V5Al (space group Cmmm) was studied in DFT (r2SCAN), where its dNN(V–V) equals 2.55 Å and its V–Al nearest-neighbor distance equals 2.65 Å.
Nb7As4 (space group C2/m) was studied in DFT (r2SCAN), where its Nb–As nearest-neighbor distance equals 2.54 Å.
Within r²SCAN+rVV10, InAgRb2As2 (space group Ibam, no. 72) is found to have an In–As nearest-neighbor distance of 2.72 Å, an Ag–As nearest-neighbor distance of 2.85 Å and a Rb–As nearest-neighbor distance of 3.44 Å.
Within r²SCAN+rVV10, C12H10CdCl2N2O6 (space group P2_1/c, no. 14) is found to have a H–O nearest-neighbor distance of 0.98 Å, a H–C nearest-neighbor distance of 1.08 Å, a C–O nearest-neighbor distance of 1.24 Å, a N–C nearest-neighbor distance of 1.33 Å, a dNN(C–C) of 1.39 Å and a C–Cl nearest-neighbor distance of 1.73 Å.
Within DFT (r2SCAN), FeV12Ge3 (space group Pmmm, no. 47) is found to have a dNN(V–V) of 2.20 Å, a V–Fe nearest-neighbor distance of 2.59 Å and a V–Ge nearest-neighbor distance of 2.61 Å.
Within DFT (r2SCAN), Ag2ZrMg (space group Fm-3m, no. 225) is found to have a Mg–Ag nearest-neighbor distance of 2.91 Å and a Zr–Ag nearest-neighbor distance of 2.91 Å.
Fe2BaN2 (space group Ibam, no. 72) was studied in DFT (r2SCAN), where its Fe–N nearest-neighbor distance equals 1.85 Å and its Ba–N nearest-neighbor distance equals 2.97 Å.
RuTlOCl4 (space group C2/m, no. 12) was studied in r²SCAN+rVV10, where its Ru–O nearest-neighbor distance equals 1.84 Å, its Ru–Cl nearest-neighbor distance equals 2.35 Å and its Tl–Cl nearest-neighbor distance equals 3.05 Å.
VHfCa2O6 (space group P2_1/c, no. 14) was studied in r²SCAN+U, where its V–O nearest-neighbor distance equals 1.90 Å, its Hf–O nearest-neighbor distance equals 2.05 Å and its Ca–O nearest-neighbor distance equals 2.33 Å.
Within DFT (r2SCAN), AgPS2 (space group R-3, no. 148) is found to have a P–S nearest-neighbor distance of 2.10 Å and an Ag–S nearest-neighbor distance of 2.61 Å.
Cr5Se6S2 (space group P-3m1, no. 164) was studied in DFT (r2SCAN), where its Cr–S nearest-neighbor distance equals 2.38 Å and its Cr–Se nearest-neighbor distance equals 2.52 Å.
ZnRa2P2 (space group Ibam, no. 72) was studied in r²SCAN+rVV10, where its Zn–P nearest-neighbor distance equals 2.51 Å and its Ra–Zn nearest-neighbor distance equals 3.28 Å.
UB2 (space group P6/mmm) was studied in DFT (r2SCAN), where its dNN(B–B) equals 1.78 Å and its U–B nearest-neighbor distance equals 2.70 Å.
Ga2CuPdLa (space group I-4m2, no. 119) was studied in DFT (r2SCAN), where its Cu–Ga nearest-neighbor distance equals 2.50 Å, its Pd–Ga nearest-neighbor distance equals 2.50 Å and its La–Pd nearest-neighbor distance equals 3.30 Å.
Co2YSiP (space group I4mm, no. 107) was studied in DFT (r2SCAN), where its Co–P nearest-neighbor distance equals 2.23 Å, its Co–Si nearest-neighbor distance equals 2.26 Å and its Y–P nearest-neighbor distance equals 3.00 Å.
BaRuSn3 (space group I4mm) was studied in DFT (r2SCAN), where its Ru–Sn nearest-neighbor distance equals 2.56 Å and its Ba–Sn nearest-neighbor distance equals 3.55 Å.